| formula | space group | method | result |
|---|---|---|---|
| AlBaCdF₇ | P2/c | r2SCAN+rVV10 | modulus of rigidity (G) 30 GPa; E-modulus 80 GPa |
| FeGaRh₂(211) | Fm3̄m | r²SCAN | E_surf 2.1 J m⁻² |